compound	space group	method	result	experiment
LaCu2InO4	P-3m1	DFT (PBEsol)	lowest Γ-point phonon frequency excluding acoustic modes (imaginary reported as negative) 29.53 cm⁻¹	-
ZnSiO3	Pnma	MACE-MPA-0 (machine-learned potential)	formation energy per atom -2.14 eV per atom	ZnSiO3 (phase not stated): formation enthalpy = -1262 kJ/mol